Simulation summary

With r2SCAN+U, we obtain for Mn₂CrCl₆ (Pnnm, orthorhombic) a mass density of 3.04 g cm⁻³.
Calculations on LaNi₂Al₃ (P6/mmm, hexagonal) with DFT-r2SCAN yield a mass density of 5.55 g cm⁻³, a cohesive energy (E_coh) of 4.60 eV/atom and a DOS at the Fermi level of 0.601 per eV per atom.
With DFT-r2SCAN, we obtain for C14 LuMg₂ (P6₃/mmc, hexagonal) a mass density of 5.01 g cm⁻³, an energy relative to the most stable decomposition products of -13 meV/atom, a cohesive energy (E_coh) of 2.63 eV/atom and a DOS at the Fermi level of 0.76 per eV per atom.
Calculations on BaAg₂SiS₄ (I-42m, tetragonal) with r2SCAN+rVV10 yield a mass density of 4.67 g cm⁻³, an energy relative to the most stable decomposition products of -25 meV/atom and a cohesive energy (E_coh) of 4.28 eV/atom.
With DFT-r2SCAN, we obtain for KCr5S8 (C2/m) a mass density of 3.55 g cm⁻³, an energy relative to the most stable decomposition products of -13 meV/atom and a cohesive energy (E_coh) of 4.14 eV/atom.
With DFT-r2SCAN, we obtain for LiZr₂Cu₄ (R-3m, rhombohedral) a mass density of 6.89 g cm⁻³, a cohesive energy (E_coh) of 4.15 eV/atom and a DOS at the Fermi level of 0.755 per eV per atom.
Calculations on BaAl2Se4 (P4/nbm) with r2SCAN+rVV10 yield a mass density of 4.23 g cm⁻³, an energy relative to the most stable decomposition products of -56 meV/atom and a cohesive energy (E_coh) of 4.45 eV/atom. Experiment gives BaAl2Se4 (P4/nnc) a density of 4.18 g/cm³ (directly measured density).
Calculations on Pb₂MgF₆ (P-31m, trigonal) with DFT-r2SCAN yield a mass density of 6.49 g cm⁻³, an energy relative to the most stable decomposition products of 156 meV/atom and a cohesive energy (E_coh) of 4.23 eV/atom.
Calculations on chalcopyrite BeCN2 (I-42d) with DFT-r2SCAN yield a mass density of 3.34 g cm⁻³, an energy relative to the most stable decomposition products of 69 meV/atom and a cohesive energy (E_coh) of 5.71 eV/atom.
With DFT-r2SCAN, we obtain for LiScSiO₄ (Pnma, orthorhombic) a mass density of 3.20 g cm⁻³, an energy relative to the most stable decomposition products of -14 meV/atom and a cohesive energy (E_coh) of 6.32 eV/atom.
Calculations on LaCuP₂ (I4/mmm, tetragonal) with DFT-r2SCAN yield a mass density of 5.80 g cm⁻³, an energy relative to the most stable decomposition products of 40 meV/atom, a cohesive energy (E_coh) of 4.64 eV/atom and a DOS at the Fermi level of 0.23 per eV per atom.
Calculations on NaAu(CO₃)₂ (Cmme, orthorhombic) with DFT-r2SCAN yield a mass density of 3.11 g cm⁻³, an energy relative to the most stable decomposition products of 18 meV/atom and a cohesive energy (E_coh) of 4.88 eV/atom.
With DFT-PBE, we obtain for MgPt (P2₁3, cubic) a mass density of 11.04 g cm⁻³, a cohesive energy (E_coh) of 4.22 eV/atom and a DOS at the Fermi level of 0.42 per eV per atom.
With DFT-r2SCAN, we obtain for Li₄YCuSn₂ (R3m, rhombohedral) a mass density of 4.86 g cm⁻³, a cohesive energy (E_coh) of 3.04 eV/atom and a DOS at the Fermi level of 0.176 per eV per atom.
Calculations on KInTe₂ (I-42d, tetragonal) with DFT-r2SCAN yield a mass density of 4.17 g cm⁻³.
With DFT-r2SCAN, we obtain for NaLiCuSb (F-43m, cubic) a mass density of 5.06 g cm⁻³, an energy relative to the most stable decomposition products of 104 meV/atom and a cohesive energy (E_coh) of 2.63 eV/atom.